Calculated properties

When the (11-20) surface of InAlN2 [R3m] (8.3 Å film) is calculated with DFT (LDA) (remark: doubtful: it includes the strain energy of another functional's geometry), the E_surf is 1.8 J m-2. When an Ag₂Se(010) slab [Cmcm] (film 11.6 angstroms in thickness) is calculated with DFT-PBEsol, the E_surf is 0.2 J m-2.